Calculated properties

- gas-phase dissociative electron attachment e⁻ + Sb(NMe2) → Sb + NMe2⁻: PBE0-D3(BJ)//ωB97X-D3(BJ) (remark: not checked against measurements; a ground state's spin is unsure) thermochemical threshold energy at 0 K 1.46 eV
- gas-phase ion-pair dissociation e⁻ + MoHF3 → MoHF2⁺ + F⁻ + e⁻: PBE0-D3(BJ)//ωB97X-D3(BJ) (remark: not checked against measurements) thermochemical threshold energy at 0 K 10.92 eV
- the gas-phase dissociative electron attachment e⁻ + RuI(CO)4 → Ru(CO)4 + I⁻: ωB97M-V//ωB97X-D3(BJ) (remark: not checked against measurements) thermochemical threshold energy at 0 K -0.98 eV
- dissociative ionization of gaseous Co(CO)3(NO) to Co(CO)2(NO)⁺ + CO + 2e⁻ by electron impact: ωB97M-V//ωB97X-D3(BJ) (remark: not checked against measurements; far from the other functionals; spin-contaminated) thermochemical threshold energy at 0 K 8.47 eV
- NH2⁺ + WO(NH2) + 2e⁻ fragmentation channel of gas-phase WO(NH2)2 under electron impact: PBE0-D3(BJ)//ωB97X-D3(BJ) (remark: not checked against measurements) thermochemical threshold energy at 0 K 15.52 eV
- gas-phase ion-pair formation e⁻ + GaCl2(Me-amd) → GaCl(Me-amd)⁺ + Cl⁻ + e⁻, Me-amd: N,N'-dimethylacetamidinato: r²SCAN-D4//ωB97X-D3(BJ) (remark: not checked against measurements) thermochemical threshold energy at 0 K 7.03 eV
- electron-impact dissociative attachment of AuCl(N2) gas forming Au(N2) and Cl⁻: PBE0-D3(BJ)//ωB97X-D3(BJ) (remark: not checked against measurements; a ligand is only loosely held, with no true bond) thermochemical threshold energy at 0 K 0.64 eV
- the gas-phase dissociative ionization e⁻ + IF → I + F⁺ + 2 e⁻: PBE0-D3(BJ)//ωB97X-D3(BJ) (remark: not checked against measurements) thermochemical threshold energy at 0 K 20.05 eV
- the gas-phase dissociative electron attachment e⁻ + InMe2(PH3) → InMe2⁻ + PH3: PBE0-D3(BJ)//ωB97X-D3(BJ) (remark: not checked against measurements) thermochemical threshold energy at 0 K -0.88 eV
- gas-phase dissociative electron attachment e⁻ + CuCp(NMe3) → Cu(NMe3)⁻ (as loosely held pieces) + Cp: ωB97M-V//ωB97X-D3(BJ) (remark: not checked against measurements) thermochemical threshold energy at 0 K 2.64 eV
- the gas-phase ion-pair formation e⁻ + Si(CH2Ph)(OMe)3 → Si(CH2Ph)(OMe)2⁺ + OCH3⁻ + e⁻: B2GP-PLYP-D3(BJ)//ωB97X-D3(BJ) (remark: not checked against measurements) thermochemical threshold energy at 0 K 9.46 eV
- gas-phase dissociative ionization e⁻ + PH2(OiPr) → PH2 + OiPr⁺ (rearranged) + 2 e⁻: B2GP-PLYP-D3(BJ)//ωB97X-D3(BJ) (remark: not checked against measurements) thermochemical threshold energy at 0 K 8.98 eV
- gas-phase dissociative ionization e⁻ + HfCl3(SMe) → HfCl2(SMe) + Cl⁺ + 2 e⁻: PBE0-D3(BJ)//ωB97X-D3(BJ) (remark: not checked against measurements) thermochemical threshold energy at 0 K 18.23 eV
- ionizing collision of an electron with a free IrOF2 molecule producing IrF2 + O⁺ + 2e: ωB97M-V//ωB97X-D3(BJ) (remark: not checked against measurements; includes a large, rough spin-orbit shift) thermochemical threshold energy at 0 K 17.64 eV
- gas-phase dissociative electron attachment e⁻ + W(CO)4(SMe2) → W(CO)4⁻ + Me2S: PBE0-D3(BJ)//ωB97X-D3(BJ) (remark: not checked against measurements) thermochemical threshold energy at 0 K -0.26 eV
- dissociative electron capture by gaseous CF3OH to give CF3O⁻ and atomic hydrogen, parent molecule: trifluoromethanol: r²SCAN-D4//ωB97X-D3(BJ) (remark: not checked against measurements) thermochemical threshold energy at 0 K 0.45 eV
- fragmentation of a free W(NO) molecule into W⁺ + NO⁻ by inelastic electron scattering: PBE0-D3(BJ)//ωB97X-D3(BJ) (remark: not checked against measurements; a ground state's spin is unsure) thermochemical threshold energy at 0 K 10.69 eV
- AsH⁻ formation by dissociative electron capture in gaseous AsH(vinyl) with loss of a C2H3 radical: CCSD(T)//ωB97X-D3(BJ) (remark: not checked against measurements) thermochemical threshold energy at 0 K 1.91 eV
- gas-phase dissociative ionization e⁻ + MoCp2Cl → MoCpCl⁺ + Cp + 2 e⁻: ωB97M-V//ωB97X-D3(BJ) (remark: not checked against measurements) thermochemical threshold energy at 0 K 10.25 eV
- gas-phase dissociative electron attachment e⁻ + HfCl3(Me-amd) → HfCl3 + Me-amd⁻, Me-amd: N,N'-dimethylacetamidinato: ωB97M-V//ωB97X-D3(BJ) (remark: not checked against measurements) thermochemical threshold energy at 0 K 3.52 eV
- gas-phase ion-pair formation e⁻ + SiCl(OEt) → Si(OEt)⁺ + Cl⁻ + e⁻: CCSD(T)//ωB97X-D3(BJ) (remark: not checked against measurements) thermochemical threshold energy at 0 K 7.19 eV
- gas-phase dissociative electron attachment e⁻ + Mo(NMe2)2 → Mo(NMe2)⁻ + NMe2: PBE0-D3(BJ)//ωB97X-D3(BJ) (remark: not checked against measurements) thermochemical threshold energy at 0 K 2.68 eV
- reaction SnCl4(OH2)(g) + e⁻ → SnCl3(OH2)⁺(g) + Cl(g) + 2e⁻: B2GP-PLYP-D3(BJ)//ωB97X-D3(BJ) (remark: not checked against measurements) thermochemical threshold energy at 0 K 10.77 eV
- the gas-phase dissociative ionization e⁻ + Ni(CO)3(PF3) → Ni(CO)2(PF3)⁺ + CO + 2 e⁻: PBE0-D3(BJ)//ωB97X-D3(BJ) (remark: not checked against measurements; the double hybrid and the other functionals disagree) thermochemical threshold energy at 0 K 9.09 eV